First-principles data

* CaMgSe2 (space group Cmcm): r2SCAN+rVV10 electron m* (∥ a) 0.33 m0, electron effective mass along c 0.43 m0, b-axis electron effective mass 0.97 m0